- α-cristobalite SiO2(101) surface with 4.9 single silanol groups per nm², band of the antisymmetric Si-C stretch of CH3 bonded to Si (mixed with the rock of CH3 bonded to Si; skeletal bend at Si bonded to two C, N and O; one mode per cell) at the reacting site after the step O-H* + SiMe2(NMe2)2 → O-SiMe2(NMe2)* + HNMe2, 1.6 nm² per periodic cell: rev-vdW-DF2 (remark: the product may have lower forms) bond length averaged over the stretching bonds 1.863 angstrom
- β-Si3N4(0001) functionalized with NH2 at 6.0/nm² and NH at 6.0/nm², band of the N-H stretch of weakly hydrogen-bonded NH bonded to two Si (one mode per cell) at the reacting site after the step N-H* + SiH3(NiPr2) → N-SiH3* + HNiPr2, 1.5 nm² per periodic cell: rev-vdW-DF2 (remark: the product may have lower forms) bond length averaged over the stretching bonds 1.028 angstrom
- otherwise H-covered Si(110), band of the Si-H stretch of SiH bonded to three Si (3 modes per cell) at the reacting site before the step SiHCl3(g) → SiHCl2* + Cl* (at two bonded surface atoms (bare Si and bare Si)), 1.3 nm² cell: GGA-PBEsol bond length averaged over the stretching bonds 1.509 angstrom
- surface-hydroxylated α-Al2O3(0001) with bridge-bonded OH at an areal density of 15.3 nm⁻², band of the antisymmetric Hf-Cl stretch of Cl bonded to Hf (one mode per cell) at the reacting site after the step O-H* + HfCl4 → O-HfCl3* + HCl, 1.4 nm² per periodic cell: rev-vdW-DF2 (remark: the product may have lower forms) bond length averaged over the stretching bonds 2.415 angstrom
- GaN(10-10), with one F on each top Ga and one H on each top N, band of the N-H stretch of hydrogen-bonded NH bonded to three Ga (6 modes per cell), 1.0 nm² per periodic cell: GGA-PBEsol bond length averaged over the stretching bonds 1.039 angstrom
- NH2/H-terminated AlN(10-10) (one NH2 on each surface Al, one H on each surface N), band of the antisymmetric Al-N stretch of NH bonded to three Al (mixed with the skeletal bend at NH bonded to three Al; skeletal bend at Al bonded to four N; 9 modes per cell), 0.9 nm² per periodic cell: r²SCAN+rVV10 bond length averaged over the stretching bonds 1.889 angstrom, Cartesian IFC between the bonded atoms in the bond direction 9.4 eV/Å², contribution of the assigned motion to the band 51 %
- hydroxyl-covered monoclinic HfO2(001) with 7.6 bridged OH groups per nm², band of the O-H stretch of hydrogen-bonded OH bonded to two Hf (2 modes per cell) at the reacting site before the step O-H* + SiMe3(NMe2) → O-SiMe3* + HNMe2, 1.1 nm² per periodic cell: r²SCAN+rVV10 bond length averaged over the stretching bonds 0.981 angstrom, Cartesian IFC between the bonded atoms in the bond direction 40.7 eV/Å², d(H···O) 1.96 angstrom
- H-passivated Ge(100)-2×1 surface made up of H–Ge–Ge–H dimers, band of the antisymmetric C-H stretch of CH3 bonded to N (6 modes per cell) at the reacting site after the step Ge-H* + Hf(NEtMe)4 → Ge-Hf(NEtMe)3* + HNEtMe, 1.3 nm² per periodic cell: GGA-PBEsol (remark: the product may have lower forms) bond length averaged over the stretching bonds 1.112 angstrom